Calculations on TiIrO4 (P21/c) with r²SCAN yield a mean density of states in a window of roughly ±0.4 eV centred on EF of 0.364 states/eV per atom.
Calculations on Cu2Ca3O4Cl2 (I4/mmm) (uniaxial [001] strain of -1.2%) with GGA-PBEsol yield a mean density of states in a window of roughly ±0.4 eV centred on EF of 0.143 states/eV per atom, a strain-induced change in total energy of 0.385 meV per atom and an applied uniaxial stress (σ > 0 for tension) of -0.803 GPa.